Simulation summary

Q: What does GGA-PBE give for PdSb2 (palladium diantimonide) (space group C2/c) (under biaxial strain of -1.2% in the (001) plane)?
A: The strain energy is 2.351 meV/atom and the average in-plane stress (tensile positive) is -1.174 GPa.